Simulation summary

AuLa6Te5 (space group P-3m1, trigonal), (01-14) surface
functional: the study of a molecule's splitting in DFT (r2SCAN, on a path from the gas that only a learned potential relaxed)
remark: on (01−14)
kinetic barrier to dissociative adsorption of H2 gas with the r2SCAN meta-GGA: 0 eV